Y$_{6}$In$_{2}$N (space group Fm$\bar{3}$m, No. 225); r²SCAN+rVV10; formation energy: -0.78 eV per atom